[DFT-PBEsol] Rb₂N₂O₃SeS₂ [Pm]: V/N = 22.7 Å³ per atom
[HSE06@PBE] GeS2 [P42/nmc], sheet, 1 layer: ionization potential = 6.32 eV